Simulation summary

r2SCAN shifted to the HSE06 gap predicts that K3TcO4 (space group Pmn21) has a refractive index at long wavelengths of 1.84, an electronic permittivity of 3.38, a refractive index at 589 nm of 1.91, a birefringence at long wavelengths of 0.098, a birefringence at 589 nm of 0.110 and an onset of direct absorption at 1 per μm of 2.60 eV. r²SCAN predicts that trigonal KCrOsO6 (space group P312, No. 149) has an electron density of states mass of 8.9 m_e, an effective density of conduction states at 300 K of 6.6e+20 per cm³, a distance to the next conduction band of its spin of 0.11 eV, a hole mass of 2.3 m_e, a hole density of states mass of 7.6 m_e and an effective density of valence states at 300 K of 5.2e+20 per cm³. r²SCAN predicts that orthorhombic Y3ScSi2 (space group Immm, No. 71) has an interband ε2 (0.5 eV) of 28, an interband ε2 (0.75 eV) of 18, an interband ε2 (1 eV) of 15, an interband ε2 (1.25 eV) of 14, an interband ε2 (1.5 eV) of 18 and an interband ε2 (2 eV) of 19. r2SCAN+U+rVV10 gives triclinic C8H16Mn3N6O16 (space group P-1, No. 2) a magnetisation of 0.12 T. r2SCAN+rVV10 gives triclinic C16H17NO4S2 (space group P-1, No. 2) a theoretical band gap of 2.4 eV. r2SCAN+rVV10 predicts that Na2HgGeBr6 (space group R3) has a nearest neighbours (Hg–Br) of 2.56 Å, a nearest neighbours (Ge–Br) of 2.57 Å and a nearest neighbours (Na–Br) of 2.89 Å. r2SCAN+U predicts that K2Sr3Mn2(P2O7)3 (space group P21) has a mean Bader charge (K) of 0.89 e, a mean Bader charge (Sr) of 1.71 e, a mean Bader charge (Mn) of 1.59 e, a mean Bader charge (P) of 3.86 e and a mean Bader charge (O) of -1.58 e. r²SCAN predicts that monoclinic K3AsO3Se (space group P21/m, No. 11) has a volume of 22 Å³ per atom. r2SCAN+rVV10 predicts that orthorhombic Ba2BeAs2 (space group Ibam, No. 72) has a shear modulus of 23.0 GPa, a Young's modulus of 58.3 GPa, a Poisson ratio of 0.27, a density of 5.07 g/cm³, a hydrostatic bulk modulus of 42.1 GPa and a universal anisotropy index of 0.83. r²SCAN gives tetragonal manganese gallium sulfide (space group I-42m, No. 121) a gap slope with pressure of 22.4 meV/GPa, a theoretical gap slope with log volume of -1.04 eV, a theoretical least direct gap slope with log volume of -1.04 eV, a log moment slope with log volume of 0.03 and a hydrostatic bulk modulus of 46.3 GPa. r2SCAN shifted to the HSE06 gap predicts that monoclinic NaSr2AcO4 (space group P2/m, No. 10) has a refractive index at 589 nm (at 33° from a) of 1.85, a refractive index at 589 nm (along b) of 1.88 and a refractive index at 589 nm (at 15° from c) of 1.89. r²SCAN gives Ba2ScPt4Ga3 (space group P-4m2) an electrons per atom (filled shells, Ba 5p) of 5.9, a band centre from the Fermi level (filled shells, Ba 5p) of -13.42 eV, an electrons per atom (filled shells, Sc 3d) of 1.8, a band centre from the Fermi level (filled shells, Sc 3d) of -2.61 eV, an electrons per atom (filled shells, Pt 5d) of 9.1 and a band centre from the Fermi level (filled shells, Pt 5d) of -3.46 eV. r²SCAN gives orthorhombic La4RuSn8 (space group Pmm2, No. 25) a mean Bader basin volume (La) of 24.3 Å³, a mean Bader basin volume (Ru) of 22.9 Å³ and a mean Bader basin volume (Sn) of 31.3 Å³. HSE06 predicts that SnGe3Se4 (space group Pmn21) has a theoretical band gap of 0.8 eV. r²SCAN gives cubic Ba12Zn6Al (space group Im-3, No. 204) (remark: metallic, and in good metals electrons carry most of the heat) a bulk over shear modulus of 1.91, a longitudinal sound speed of 2.37 km/s, a transverse sound speed of 1.31 km/s, a mean sound speed of 1.46 km/s, a Debye temperature of 125 K and a minimum lattice thermal conductivity of 0.23 W/(m K). r²SCAN predicts that Sc6CrSb2 (space group P-62m) has a permittivity at 633 nm (ε1) of 4.7 and a permittivity at 633 nm (ε2) of 14.